Computed values

- a-InGaZnO₄ cooled at a rate of 3 × 10¹² K/s, O atom (bonded to 1 In and 2 Ga; 3.10 Å from the defect) at an O vacancy (charge +2; the missing O was bonded to 1 In, 1 Ga and 1 Zn; nearest metals Zn at 2.3 Å, Zn at 2.8 Å, Ga at 3.0 Å, Ga at 3.0 Å and In at 3.2 Å): r²SCAN (remark: such values missed their lab check; a learned potential made the glass) oxygen-17 quadrupolar coupling C_Q 5.18 MHz, EFG asymmetry parameter η 0.34